{"compound": "hydroxylated β-Ga2O3 substrate, (010) face, OH site density 5.8 nm^-2 (terminal) and 5.8 nm^-2 (bridging)", "system": "reaction O-ZnCl* + H2O → O-Zn(OH)* + HCl (co-reactant's ligand exchange; following O-H* + ZnCl2 → O-ZnCl* + HCl; the grafted Zn is bonded to one O and two OH of the surface), slab model with a 1.37 nm² lateral cell", "method": "r²SCAN+rVV10", "remark": "the reference surface relaxed to a lower form", "length of the new Zn-O bond in the product [Å]": 1.92}